Calculated properties

BaPdF4 [I4/mcm], (110) biaxial strain, ε = -1.5%; PBE; energy relative to the unstrained cell 2.714 meV/atom; mean in-plane stress, positive in tension -1.336 GPa
KLaZr2O6 [I-42m], (001) biaxial strain, ε = +1.6%; PET-MAD-S 1.6 (machine-learned potential); energy relative to the unstrained cell 6.072 meV/atom; mean in-plane stress, positive in tension 4.304 GPa